1. AgBiF4 (space group #141), (001)-plane biaxial strain: +0.8%: DFT (r2SCAN) (remark: without LO-TO splitting) highest Γ-point phonon frequency 417 cm⁻¹
2. Ba2HgCu (space group #160): DFT (r2SCAN) (remark: without LO-TO splitting) highest Γ-point phonon frequency 124 cm⁻¹
3. K4GaBr5 (space group #79), (001)-plane biaxial strain: +3%: DFT (r2SCAN) (remark: without LO-TO splitting) highest Γ-point phonon frequency 132 cm⁻¹
4. Nb2WO8 (space group #8): MACE-MPA-0 (machine-learned potential) (remark: without LO-TO splitting) highest Γ-point phonon frequency 882 cm⁻¹
5. Li4CaSb2 (space group #166): DFT (PBEsol) (remark: without LO-TO splitting) highest Γ-point phonon frequency 404 cm⁻¹
6. Sn2PtS6 (space group #164): rVV10 (remark: without LO-TO splitting) highest Γ-point phonon frequency 337 cm⁻¹
7. PtAlPb (space group #216): DFT (PBEsol) (remark: without LO-TO splitting) highest Γ-point phonon frequency 194 cm⁻¹
8. Y4As3Sb (space group #65): DFT (PBEsol) (remark: without LO-TO splitting) highest Γ-point phonon frequency 206 cm⁻¹
9. Ta6AlSn (space group Pm-3): DFT (PBEsol) (remark: without LO-TO splitting) highest Γ-point phonon frequency 279 cm⁻¹
10. spinel Ni2GeO4, 16 GPa: PET-OMat-S (machine-learned potential) (remark: without LO-TO splitting) highest Γ-point phonon frequency 788 cm⁻¹
11. Ta2AlC MAX phase (space group #194), (11-20)-plane biaxial strain: -3%: PET-MAD-S 1.6 (machine-learned potential) (remark: without LO-TO splitting) highest Γ-point phonon frequency 669 cm⁻¹
12. VNi5 (space group #216), same cell size and shape as ZrNi5: DFT (r2SCAN) (remark: without LO-TO splitting) highest Γ-point phonon frequency 403 cm⁻¹
13. LaScGa2 (space group #123): DFT (LDA) (remark: without LO-TO splitting) highest Γ-point phonon frequency 206 cm⁻¹
14. Cr2Co (space group Fd-3m), -1.5% biaxial strain in the (111) plane: DFT (PBEsol) (remark: without LO-TO splitting) highest Γ-point phonon frequency 370 cm⁻¹
15. ZnN6 (space group #14): rVV10 (remark: without LO-TO splitting) highest Γ-point phonon frequency 2179 cm⁻¹
16. Ni2B (space group #140), 3 GPa: hybrid DFT (HSE06) (remark: without LO-TO splitting) highest Γ-point phonon frequency 471 cm⁻¹
17. NbTi2C2N (space group #38): DFT (PBEsol) (remark: without LO-TO splitting) highest Γ-point phonon frequency 612 cm⁻¹
18. LiAg3HfSe4 (space group #215): DFT (r2SCAN) (remark: without LO-TO splitting) highest Γ-point phonon frequency 224 cm⁻¹
19. antiperovskite Ti3InN, under uniaxial strain of +4.5% in the [001] direction, other dimensions fixed: DFT (LDA) (remark: without LO-TO splitting) highest Γ-point phonon frequency 603 cm⁻¹
20. Zr2Ta2SiGe (space group Imma), +2% biaxial strain in the (001) plane, other dimensions held: DFT (r2SCAN) (remark: without LO-TO splitting) highest Γ-point phonon frequency 331 cm⁻¹
21. BaPd2Sn (space group R-3m): DFT (r2SCAN) (remark: without LO-TO splitting) highest Γ-point phonon frequency 183 cm⁻¹
22. V2GaC (space group P63/mmc), +3.6% uniaxial strain along [11-20]: PET-OMat-S (machine-learned potential) (remark: without LO-TO splitting) highest Γ-point phonon frequency 684 cm⁻¹
23. SrAlInSnO6 (space group #146), (11-20)-plane biaxial strain: +1%: DFT (PBEsol) (remark: without LO-TO splitting) highest Γ-point phonon frequency 573 cm⁻¹
24. BaCo2SbAs (space group #107): hybrid DFT (HSE06) (remark: doubtful: the cells may be in different spin or electronic states, so their differences needn't come from the stated change; without LO-TO splitting) highest Γ-point phonon frequency 297 cm⁻¹